{"compound": "Bi2ZrTi3P2", "space_group": "No. 164", "system": "P3m1-ordered, unlike-pair fraction 4%", "method": "r²SCAN+SOC", "remark": "doubtful: it includes the strain energy of another functional's geometry", "energy relative to the P3m1 order with 27% unlike pairs [meV/atom]": 2.409}